Computed values

We ran HSE06 on r²SCAN geometries on a Ga atom (bonded to 4 O at 1.82 to 1.88 Å) in low-density amorphous InGaZnO4 (5.53 g/cm³) (quenched, defect-free, sample ID 3) (remark: such values missed their lab check; a learned potential made the glass) and found that its nuclear quadrupole coupling constant C_Q of ⁷¹Ga is -11.6 MHz.